Computed values

crystal & space group & system & functional & remark & result \\
\hline
regular Al-O bond near the interface of an amorphous Al₂O₃ film on SnO(001) & - & 0.4 Å into the amorphous Al2O3 from interface 1, total charge 0, reaction: Al-O + HF → Al-F + H-O & HISS + transition-state theory with a kT/h prefactor & one path at one site in one model; the bonds that change differ from those named; an end point may not be fully relaxed; may include a change elsewhere in the stack; more than one step, with one saddle converged; HSE06 and r2SCAN have different tops; not checked against measurements & log10 k_−1 (k_−1 in s⁻¹, reverse step, ZPE-corrected) at 125 °C 0.2; log10 k_−1 (k_−1 in s⁻¹, reverse step, ZPE-corrected) at 400 °C 5.7 \\
subsurface C interstitial at the Ru(101̄5) stepped surface & - & C areal density 1.0 nm⁻², energetically preferred site in the top 2.15 Å of the solid & rev-vdW-DF2 & - & height of the carbon atom over the uppermost atoms of the pristine surface -0.68 Å; shortest C–Ru distance 1.84 Å; Bader charge on C -0.58 e \\
initially clean Cu(100) after adsorption of 23.7 F atoms per nm² & - & removal of one surface atom as Cu(g), 1.01 nm² surface cell & RPBE//r2SCAN+rVV10 & not checked against measurements; a rebuilt layer, which a real surface needn't reach; an upper bound & lowest-energy removal cost among the sites examined, any ligands taken off the surface 3.01 eV \\
clean MgO(100) & - & top Mg atom (originally bonded to 5 O) carrying 2 Cl and 2 NMe3 (the surface has 2 H on its O atoms), 1.41 nm² surface cell & r2SCAN+rVV10 & a state may be metastable & Bader charge q of the magnesium atom 1.73 e; total ligand charge from Bader analysis -1.83 e; outward relaxation of the Mg atom 2.40 Å; minimum bond length of the Mg atom to the surface 2.00 Å; no. of Mg-surface bonds left 1 \\
4H-silicon carbide & - & complex of an O interstitial and a H interstitial, spin-polarized, total moment 1 μB at charge state 0 and 0 μB at charge state -1, not the lowest-energy structure but a metastable one at charge state 0 & HISS & one charge is never the lowest (negative U); such barriers missed their lab check, and real ones can be far lower & classical barrier for electron capture at charge state 0 (configuration-coordinate diagram) 0.90 eV; Marcus barrier height for electron trapping at the defect with charge 0 1.43 eV; ΔEb for hole capture, q = -1 (classical, from potential energy curves along the configuration coordinate) 0.07 eV; non-radiative hole-capture barrier by Marcus theory, starting from charge state -1 0.01 eV \\
short-circuited metal-insulator-metal stack (metal: Pt(111), insulator: wurtzite Al₀.₆₇Sc₀.₃₃N(0001)) & - & 8 cation planes thick, ordered alloy with zigzag chains of the rarer cation, fcc Pt strained to fit the film, single domain, with 1/3 O added for each outermost cation at its top interface, polarized toward the top interface, planes counted from the interface that the polarization points away from & r2SCAN+rVV10 & not checked against measurements; an interface reacted & average atoms-in-molecules (AIM) charge per cation in cation layer 1 2.23 e; average atoms-in-molecules (AIM) charge per cation in cation layer 2 2.23 e; average atoms-in-molecules (AIM) charge per cation in cation layer 3 2.23 e; average atoms-in-molecules (AIM) charge per cation in cation layer 4 2.23 e; average atoms-in-molecules (AIM) charge per cation in cation layer 5 2.23 e; average atoms-in-molecules (AIM) charge per cation in cation layer 6 2.23 e \\
loss of one H atom from adsorbed H₂O₂ to the Ir(111) surface, leaving OOH* and H*, at a CH₂CHCH₂ precoverage of 2.9 per nm² & - & surface cell area 1.03 nm² & rev-vdW-DF2 & this method missed its lab check on clean surfaces' barriers; any barrier to entering the layer is left out & apparent activation barrier, referenced to the gas-phase reactant -0.15 eV \\
trigonal Cu₂Al₃ & P3̄m1, no. 164 & free-standing wire, 0.61 nm across and running along [0001],, 10 atoms per unit cell, composition Al₆Cu₄, T = 300 K, transport along the wire axis & r²SCAN & not checked against measurements; partly reconstructed from the ideal cut; gapped, so only thermal carriers conduct and the value is very unsure & conductance in the ballistic limit 0.0225 G₀; conductance per unit cross-section in the ballistic limit 0.0060 ×10¹⁵ S/m²; ratio of ballistic conductance per cross-sectional area to that of the bulk 0.0113; relative conductivity σ/σ_bulk (constant-τ approximation, same τ for both) 0.0034 \\
amorphous phase of Nb₂O₅ & - & one N2 molecule, at one cell's bottleneck, in a ring of 6 Nb and 6 O atoms, centred 1.72 Å from the nearest atom of the undisturbed glass, closest contact N to O 2.41 Å, at the transition state & r2SCAN+rVV10 & a learned potential made the glass & q_Bader(molecule) -0.06 e; intramolecular bond length 1.115 Å; maximum host-atom displacement 0.80 Å; strain energy E_strain of the host glass 0.95 eV \\
InGaZnO₄ (amorphous, quench rate = 270 K/ps) & - & O atom (of a hydroxyl; neighbours Zn at 2.04 Å (which has 4 O), In at 2.15 Å (5 O), In at 2.28 Å (4 O); H at 1.005 Å; 1.01 Å from the defect) at interstitial H (charge -1; as a hydroxyl; nearest metals In at 2.4 Å, In at 2.6 Å, Zn at 2.6 Å, Zn at 2.8 Å and Ga at 2.9 Å) & LAK on r2SCAN geometries & such values missed their lab check; a learned potential made the glass; it may ionize in a larger cell; metals trap two of the electrons, and in HSE06 such forms are almost never as stable as charge +1; includes a lasting rearrangement of the glass; the sign means little, as η is near 1 & nuclear quadrupole coupling constant C_Q of ¹⁷O -4.19 MHz; electric-field-gradient (EFG) asymmetry η 0.82 \\
interstitial H in amorphous In-Ga-Sn-Zn oxide (In:Ga:Sn:Zn = 2:1:1:2) & - & 145-atom sample no. 2 & r2SCAN + transition-state theory & a learned potential made the glass; the activation energy is too high, to judge by measurements on In-Ga-Zn oxides & log10 D (cm²/s) at 100 °C, q = +1 -18.6; log10 D (cm²/s) at 200 °C, q = +1 -14.9; log10 D (cm²/s) at 300 °C, q = +1 -12.5; log10 D (cm²/s) at 400 °C, q = +1 -10.8 \\
hexagonal Ti₃SiC₂ (titanium silicocarbide) & P6₃/mmc, no. 194 & Oᵢ diffusion, in its stable configuration O displaces C and occupies its site, at the highest-energy transition state for 3D diffusion, O coordinated by 1 C and 4 Ti & r²SCAN & - & Bader charge on O -1.08 e; V_Bader(O) 7.3 Å³ \\
α-Al2O3 & R-3c & Ge on Al's site next to a vacancy of O, net spin 0 μB at charge +3 and 1 μB at charge +2, in a metastable form at charge +3 & HSE06 & one charge is never the lowest (negative U); the pair isn't bound at some charges; such values missed their lab check & 0 K emission peak width (FWHM) for capture of a CBM electron by the +3 charge state 0.71 eV \\
β-Si₃N₄(0001) with NH₂ and NH coverages of 6.0 and 6.0 nm⁻² & - & band of the N-H stretch of weakly hydrogen-bonded NH bonded to two Si (2 modes per cell) at the reacting site before the step Ru(dmbd)(CO)3 → Ru(dmbd)(CO)2* + CO (dmbd = 2,3-dimethylbutadiene), cell area 1.5 nm² & rev-vdW-DF2 & - & ⟨d⟩ of the stretching bonds 1.032 Å \\
Ca at the Σ5 symmetric tilt grain boundary with [001] tilt axis and (210) GB plane in bcc Mo & - & solute swapped for a Mo atom 0.3 Å from the plane of the boundary, one per 0.89 nm² of boundary area & r²SCAN & this method missed its lab check & solute segregation energy, referenced to a substitutional site in bulk Mo (negative values favour segregation) -0.53 eV \\
GaAlAs2 (P-4m2) with O on 6.25% of the As sites (1.4×10²¹ cm⁻³) & - & ordered alloy, periodic array of neutral dopants, at the undoped r2SCAN lattice, site symmetry mm2, no spin-orbit coupling & LAK on r2SCAN geometries & not checked against measurements; another form is close in energy, and other methods may prefer it; the conduction band edge is ill-defined & doping-induced conduction band edge shift ΔEc for the lowest split level (majority spin) -1.283 eV; share of spectral weight held by the lowest level resulting from the splitting of the majority-spin CBM 18 %; shift of the second-lowest majority-spin component of the split CBM relative to the undoped CBM -0.340 eV; majority-spin spectral weight of the second-lowest split conduction-band-edge level 21 %; shift on doping of the third-lowest level of the split conduction band edge (majority spin) 0.352 eV; third-lowest split CB-edge level spectral weight, majority spin 26 % \\
interface model of monoclinic HfO₂(001) on a-SiO₂ & - & added Al atom (bonded to 5 O at 1.77 to 2.00 Å; 1.0 Å into the monoclinic HfO2 from the interface) at an O vacancy with 2 Al in place of 2 Hf beside it (charge +2; 1.2 Å into the monoclinic HfO2 from the interface) in a stack & HSE06 & one small model of the interface; atoms move off their sites & aluminum partial atomic charge (IAO scheme, ground state) 1.25 e \\
TiN(001)/m-HfO₂(010)/TiN(001) stack & - & Hf atom (bonded to 4 O at 2.04 to 2.17 Å, 1 C at 2.07 Å and 1 N at 2.32 Å; bonded to the added C; 2.3 Å into the monoclinic HfO2(010) from the electrode's outer plane) at interstitial C (2.1 Å into the monoclinic HfO2(010) from the electrode's outer plane) in a stack & LAK ΔSCF on r2SCAN geometries & atoms' shifts narrowly missed their lab check; one small model of the interface; the stack has a lower, rebuilt form; includes a wider rearrangement of the stack; atoms move off their sites; the oxide's binding energies are probably too high & ΔEB(Hf 4f) relative to HfF₄ vapor (solid referred to the Fermi level, vapor to the vacuum level) -9.32 eV \\
Bi–K co-substituted BaTiO₃ perovskite, 1 Bi + 1 K on Ba sites in a 8-f.u. cell & - & lowest-energy config. found, stress = 0, SG Cm, pseudocubic a ≤ b ≤ c & PBEsol & the same calculation in r2SCAN+rVV10 missed its lab check; functionals give different space groups; the cell is polar, so this may be a frozen ferroelectric's response & frequency of the soft mode polarized along a 46 cm^-1; frequency of the b-polarised soft phonon 46 cm^-1; soft phonon frequency for polarization along c 148 cm^-1; soft-mode fraction of the ionic dielectric tensor component ε_ion,aa 0.41; fraction of the b-axis ionic permittivity due to the soft mode 0.41; fractional soft-mode contribution to ε_ion along c 0.11 \\
interstitial O near the interface of amorphous La2O3 on amorphous SiO2 & - & 2.7 Å into the amorphous La2O3 from interface 1, bonded to 2 La + 1 O at charge 0, bonded to 3 La + 1 Si at charge -2, Fermi level at the VBM of amorphous La2O3, against O2 molecules & HSE06 & one site in one model; not checked against measurements & defect formation energy in charge state 0 0.01 eV; defect formation energy in charge state -1 1.94 eV \\
PtCoO2 & R-3m & delafossite structure, in tension along [10-10], other stresses relaxed & PBEsol & - & σ_true (tension, ε = 15%) 31.3 GPa; σ_true (tension, ε = 17.5%) 32.4 GPa; σ_true (tension, ε = 20%) 32.2 GPa; σ_true (tension, ε = 22.5%) 30.2 GPa \\
the aqueous cleavage of the Si-Ge bond of Si(GeH3)3-GeH3 (a cluster model of SiGe) by water (helped by H3PO4) & - & 3 further explicit waters, etchant at 1 mol/L, direct path with no adduct & ωB97M-V/C-PCM//B3LYP-D4 & this method missed its lab check; rough, as its top isn't a saddle; ωB97M-V's barriers for Ge and SiGe are far above those from measured etch rates & Gibbs free energy of activation ΔG‡ at 25 °C for the greatest climb from the reactants or any previously reached minimum 149.5 kJ/mol; log10 of the per-bond transition state theory rate in s⁻¹ at 25 °C in 1 M etchant -13.4 \\
ZrF₄ (β polymorph), (1̄11) surface & - & reaction Zr* + 4 F* + 4 Zn(C2H5)2(g) → Zr vacancy + Zr(C2H5)4(g) + 4 ZnF(C2H5)(g) at a top Zr atom (originally bonded to 6 F), 1.80 nm² surface cell & r2SCAN+rVV10 & this method missed its lab check on which materials etch & energy change of the overall reaction per etched atom 7.76 eV \\
gas-phase ion-pair formation e⁻ + GaCl2(SMe) → GaCl2⁻ + SMe⁺ (rearranged) + e⁻ & - & - & CCSD(T)//ωB97X-D3(BJ) & not checked against measurements & minimum energy thermochemically required for the reaction at 0 K 8.12 eV \\
o-hafnia & Pca2₁, no. 29 & complex of a Zr substitutional on Hf and a Ti substitutional on Hf, charge -1, spin 1/2, about C1 symmetry, nucleus: O with 1 Ti at 2.03 Å, 1 Hf at 2.11 Å and 1 Zr at 2.11 Å, 2.03 Å from the atom with the most spin & HSE06 & the electron may be partly the host's own & Np↑ − Np↓ in the atom's PAW sphere -0.003 electrons \\
cubic ZrC (zirconium monocarbide) & Fm3̄m, no. 225 & Mn substitutional on C, chemical potentials bounded by the elemental phases or spontaneous vacancy formation, competing compounds not considered & r²SCAN & not checked against measurements & heat of solution of bulk manganese at the Zr-rich limit 4.61 eV; heat of solution of bulk manganese at the C-rich limit 5.76 eV \\
γ-InSe:Br (R3m) with 3.12% of Se replaced by Br (5.3 × 10^20 cm^-3) & - & layered bulk crystal, neutral dopants repeated periodically, site touching 3 In in the upper half of its layer along z, lattice constants of the undoped crystal (r2SCAN+rVV10), site symmetry 3m, SOC excluded & LAK on r2SCAN+rVV10 geometries & not checked against measurements; another form is close in energy, and other methods may prefer it & host-core-aligned shift of the valence band maximum (VBM) with doping -0.052 eV; fraction of spectral weight preserved at the valence band edge 98 %; percentage contribution of bromine to the valence band maximum (VBM) 0.7 %; ΔE_CBM (doped minus undoped, host cores aligned) -0.071 eV; spectral weight retained by the conduction band edge 98 %; Br share of the CB edge 1.4 % \\
AlBr₂Cl* → AlBr₂* + Cl* on the Al-terminated D0₂₃ ZrAl₃(110) surface & - & - & RPBE//rev-vdW-DF2 & - & reaction barrier measured from the adsorbed reactant 0.09 eV; apparent activation barrier, referenced to the gas-phase reactant -1.34 eV \\
cubic Y2O3 & Ia-3 & Al on Y's site, on the Y site with 6 O neighbours at a mean 2.28 Å, net spin 1 μB at charge +1 and 0 μB at charge 0 & HSE06 & - & mass-weighted displacement ΔQ between charge states +1 and 0 2.53 amu^½ Å; maximum ionic displacement between the +1 and 0 charge states 0.15 Å \\
hexagonal lanthana & - & complex of an O-site vacancy and a F substitutional on O, charge -2, spin 3/2, on the O site with 6 La at a mean 2.73 Å and the O site with 4 La at a mean 2.39 Å, about Cs symmetry, nucleus: F with 6 La at 2.64 to 2.96 Å and 1 O at 2.97 Å, part of the defect, 2.91 Å from the atom with the most spin & HSE06 & the ground state is unsure; in a test radical the isotropic part was over 25% off the all-electron value & ¹⁹F isotropic hyperfine interaction A_iso 27.0 MHz; axial component b of the fluorine-19 hyperfine interaction (A∥ = a_iso + 2b) 3.49 MHz \\
aqueous oxidation of the Si(OH)F-Si back bond at an edge site of an H-capped Si10 cluster modelling silicon (100), by H₂O₂ with HF & - & microsolvated with 3 more H2O, 1 mol/L etchant, pre-formed etchant complex, alternative route, oxidation in several steps & ωB97M-V/C-PCM//B3LYP-D4 & this method missed its lab check & Gibbs free energy of activation ΔG‡ at 25 °C for the greatest climb from the reactants or any previously reached minimum 79.0 kJ/mol \\
the gas-phase protolysis Zn(C2H5)(NH2) + NH3 → Zn(NH2)2 + C2H6 & - & - & PBE0-D3(BJ)//ωB97X-D3(BJ) & - & enthalpy change from reactants to products at 298 K -38.4 kJ/mol \\